{"formula": "Hf2Rh3Y", "sg": "#123", "case": "neutral rhodium vacancy (13-fold site), pure-element reservoirs, 24-atom supercell", "xc": "HSE", "remark": "doubtful: it includes the strain energy of another functional's geometry", "defect formation energy [eV]": 2.77}
{"formula": "Cd4Se3Te", "sg": "#156", "case": "neutral cadmium antisite on the tellurium site (site 1 of 2), pure-element reservoirs, 48-atom supercell", "xc": "GGA-PBEsol", "remark": "doubtful", "defect formation energy [eV]": 2.73}
{"formula": "BaGaIrO6", "sg": "#149", "case": "neutral oxygen vacancy, pure-element reservoirs, 27-atom supercell", "xc": "HSE", "remark": "doubtful: it includes the strain energy of another functional's geometry", "defect formation energy [eV]": 0.22}
{"formula": "Ni4Sc3Y", "sg": "#166", "case": "neutral scandium antisite on the nickel site (11-fold site), pure-element reservoirs, 32-atom supercell", "xc": "GGA-PBEsol", "defect formation energy [eV]": 2.06}
{"formula": "GeO4Si", "sg": "#113", "case": "neutral silicon vacancy, pure-element reservoirs, 24-atom supercell", "xc": "SevenNet-0 (machine-learned potential)", "defect formation energy [eV]": 14.34}
{"formula": "Ga6HfPt", "sg": "#166", "case": "neutral hafnium self-interstitial, pure-element reservoirs, 32-atom supercell", "xc": "GGA-PBEsol", "defect formation energy [eV]": -0.15}
{"formula": "Ta4W3", "sg": "#139", "case": "neutral tungsten vacancy (next to 8 Ta), W-rich limit, 35-atom supercell", "xc": "r²SCAN", "defect formation energy [eV]": 2.95}
{"formula": "Ag3KNa2P2", "sg": "#166", "case": "neutral sodium vacancy, pure-element reservoirs, 32-atom supercell", "xc": "LDA", "defect formation energy [eV]": 2.00}
{"formula": "Al2InY5", "sg": "#69", "case": "neutral aluminum antisite on the yttrium site (4-fold site), pure-element reservoirs, 32-atom supercell", "xc": "GGA-PBEsol", "defect formation energy [eV]": -0.17}
{"formula": "Bi2PtSr6", "sg": "#189", "case": "neutral strontium vacancy (11-fold site), pure-element reservoirs, 27-atom supercell", "xc": "HSE", "remark": "doubtful: it includes the strain energy of another functional's geometry", "defect formation energy [eV]": 1.03}
{"formula": "AuCMn2", "sg": "#194", "case": "neutral carbon vacancy, pure-element reservoirs, 32-atom supercell", "xc": "HSE", "remark": "doubtful: it includes the strain energy of another functional's geometry", "defect formation energy [eV]": -0.80}
{"formula": "AuGaSnZr", "sg": "#47", "case": "neutral gallium antisite on the gold site, pure-element reservoirs, 32-atom supercell", "xc": "r²SCAN", "remark": "doubtful", "defect formation energy [eV]": 0.32}
{"formula": "Cl5CsPb2", "sg": "#71", "case": "neutral chlorine vacancy (4-fold site), pure-element reservoirs, 32-atom supercell", "xc": "PBEsol+D3", "remark": "doubtful: it includes the strain energy of another functional's geometry", "defect formation energy [eV]": 3.80}
{"formula": "La2Rh4AgSb3", "sg": "P-4m2", "case": "neutral La vacancy, 30-atom cell, from the pure elements", "xc": "r²SCAN", "defect formation energy [eV]": 4.53}
{"formula": "Au6AgIn2Sb", "sg": "Cm", "case": "neutral Au vacancy (next to 1 Ag, 5 Au, 3 In and 1 Sb), 30-atom cell, from the pure elements", "xc": "HSE", "remark": "doubtful: it includes the strain energy of another functional's geometry", "defect formation energy [eV]": 0.42}
{"formula": "AuCu3", "sg": "#194", "case": "neutral copper antisite on the gold site, Au-rich limit, 24-atom supercell", "xc": "PET-OMat-S (machine-learned potential)", "defect formation energy [eV]": 0.41}
{"formula": "Hf6PtSn", "sg": "#200", "case": "neutral tin antisite on the platinum site, pure-element reservoirs, 32-atom supercell", "xc": "r²SCAN", "defect formation energy [eV]": 0.68}
{"formula": "Ca5HSn3", "sg": "#69", "case": "neutral calcium vacancy (4-fold site), pure-element reservoirs, 36-atom supercell", "xc": "PET-OMAD-S (machine-learned potential)", "defect formation energy [eV]": 2.63}
{"formula": "In2Ir3Zr2", "sg": "#166", "case": "neutral zirconium vacancy, pure-element reservoirs, 28-atom supercell", "xc": "HSE", "remark": "doubtful: it includes the strain energy of another functional's geometry", "defect formation energy [eV]": 4.82}
{"formula": "PtTa", "sg": "#51", "case": "neutral tantalum vacancy (site 2 of 2), Ta-rich limit, 24-atom supercell", "xc": "PET-MAD-S 1.6 (machine-learned potential)", "defect formation energy [eV]": 2.22}
{"formula": "C5GeSi4Sn2", "sg": "#3", "case": "neutral germanium antisite on the tin site, pure-element reservoirs, 24-atom supercell", "xc": "GGA-PBEsol", "defect formation energy [eV]": -0.76}
{"formula": "BaCeN2", "sg": "P63/mmc", "case": "neutral Ce vacancy, 32-atom cell, from the pure elements", "xc": "HSE", "remark": "doubtful: it includes the strain energy of another functional's geometry", "defect formation energy [eV]": 11.05}
{"formula": "CGe2Si3", "sg": "#8", "case": "neutral germanium self-interstitial, pure-element reservoirs, 36-atom supercell", "xc": "SevenNet-0 (machine-learned potential)", "defect formation energy [eV]": 1.66}
{"formula": "Al3Ge2MnY3", "sg": "#189", "case": "neutral yttrium antisite on the aluminum site, pure-element reservoirs, 27-atom supercell", "xc": "PET-OMat-S (machine-learned potential)", "remark": "not the ground state", "defect formation energy [eV]": 1.15}
{"formula": "NiSi2TiV2", "sg": "#166", "case": "neutral nickel vacancy, pure-element reservoirs, 24-atom supercell", "xc": "optB88-vdW", "remark": "doubtful: it includes the strain energy of another functional's geometry", "defect formation energy [eV]": 0.12}
{"formula": "Cu11LaNi", "sg": "#2", "case": "neutral copper vacancy (next to 8 Cu and 2 Ni), pure-element reservoirs, 26-atom supercell", "xc": "HSE", "remark": "doubtful: it includes the strain energy of another functional's geometry", "defect formation energy [eV]": 0.98}
{"formula": "CoPdRh2Sc4", "sg": "#166", "case": "neutral boron interstitial defect, pure-element reservoirs, 32-atom supercell", "xc": "r2SCAN+rVV10", "defect formation energy [eV]": 1.07}
{"formula": "As4Ga2In3Sb", "sg": "#8", "case": "neutral arsenic vacancy (site 3 of 4), pure-element reservoirs, 30-atom supercell", "xc": "r²SCAN", "defect formation energy [eV]": 2.93}
{"formula": "S2Sb6Se4Te3", "sg": "#1", "case": "neutral antimony antisite on the selenium site (site 1 of 4), pure-element reservoirs, 30-atom supercell", "xc": "PBEsol+D3(BJ)", "remark": "doubtful: it includes the strain energy of another functional's geometry", "defect formation energy [eV]": 0.94}
{"formula": "GaIrV6", "sg": "#200", "case": "neutral vanadium vacancy, pure-element reservoirs, 32-atom supercell", "xc": "PET-OMAD-S (machine-learned potential)", "defect formation energy [eV]": 2.56}
{"formula": "Co2Pt", "sg": "#62", "case": "neutral cobalt antisite on the platinum site, Co-rich limit, 24-atom supercell", "xc": "SOGGA11", "remark": "doubtful: it includes the strain energy of another functional's geometry", "defect formation energy [eV]": -0.08}
{"formula": "In8P5Sb3", "sg": "#8", "case": "neutral indium vacancy (site 2 of 8), pure-element reservoirs, 32-atom supercell", "xc": "AM05", "remark": "doubtful: it includes the strain energy of another functional's geometry", "defect formation energy [eV]": 1.79}